## t-BaTiO3(001) (space group P4mm) between TiN(001) electrodes in short circuit, 16 cation planes thick, ending in TiO2 below and BaO above, rock-salt TiN strained to fit the film, abrupt single-domain model, at the top electrode
PBEsol on r2SCAN+rVV10 geometries results
remark: the same calculation in r2SCAN+rVV10 missed its lab check; the electrode is strained by up to 6.1%; carriers spilled into the film in r2SCAN+rVV10, so barriers and fields reflect a pinned band edge, not the interface; rough, as the potential in the film isn't linear; includes any change in the interface's bonding
electron barrier change ΔΦn upon polarization switching (away from the electrode minus toward it): -0.29 eV

## InGaZnO4 (P2/m), N on O's site next to a vacancy of O, with its cations ordered, on the O site with 2 Ga + 2 Zn neighbours at a mean 2.03 Å and the O site with 3 In + 1 Zn neighbours at a mean 2.12 Å, net spin 0 μB at charge +3 and 1 μB at charge +2
DD-r2SCAN results
remark: one charge is never the lowest (negative U); a lower electronic state was found; the pair isn't bound at some charges; from an extrapolated curve; such values missed their lab check
Franck–Condon energy EFC in final charge state +2, from the ground-state geometry of initial charge state +3: 5.98 eV

## one Bi atom on free-standing monolayer 1H-MoSe2 with one Mo vacancy
rev-vdW-DF2 on r2SCAN+rVV10 geometries results
remark: not checked against measurements; a trap on the path costs more to leave; assumes that the spin changes freely; leaving the opening costs more
through-sheet diffusion barrier from where the atom lands: 1.23 eV

## RuO2(ads) → RuO(ads) + O(ads) on Ru(0001) at an O precoverage of 3.9 nm⁻², lateral cell area: 1.02 nm²
RPBE//rev-vdW-DF2 results
remark: the layer rearranges into a higher form than its reference, and a lower one may exist; any barrier to entering the layer is left out
apparent activation energy relative to the gas-phase reactant: -2.37 eV